Simulation summary

Zn7Al intermetallic (P-6m2, No. 187), neutral Al vacancy, periodic cell with 48 atoms
functional: DFT (r2SCAN)
DOS near EF (about ±0.4 eV): 0.206 states/eV per atom

Fe5Al8 intermetallic (I-43m, No. 217), Ni substitutional on Al (11-fold site), sublattice concentration 1/16
functional: hybrid DFT (HSE06)
DOS near EF (about ±0.4 eV): 0.266 states/eV per atom
DOS spin polarization near EF: -15.37 %
total spin moment per cell: 21.28 Bohr magnetons
largest on-site spin moment: 2.866 Bohr magnetons